Computed values

Within DFT (PBE), a neutral Hg vacancy in Mg6HgSn (P4/mmm) (32-atom cell, from the pure elements) (remark: doubtful) is found to have a formation energy of 1.44 eV. A neutral interstitial N atom (N(i)) in GeSi7Ta2W2 (Cm, No. 8) (pure-element reservoirs, 36-atom supercell) was studied in DFT (PBE) (remark: doubtful: it includes the strain energy of another functional's geometry), where its formation energy equals 1.99 eV. Within DFT (PBEsol), a neutral interstitial H atom (H(i)) in Al4NiPt3 (R3, No. 146) (pure-element reservoirs, 32-atom supercell) is found to have a formation energy of 0.52 eV. A neutral Ge-on-Sn antisite defect (Ge(Sn)) in GeO8SiSn2 (Immm, No. 71) (pure-element reservoirs, 24-atom supercell) was studied in DFT (PBEsol), where its formation energy equals 0.08 eV.